Computed values

According to r2SCAN+rVV10, TiFe2Zn (P4/mmm) (on the lattice of TiFe2Cd) (remark: doubtful) has a total magnetic moment per atom of 0.97 μ_B/atom.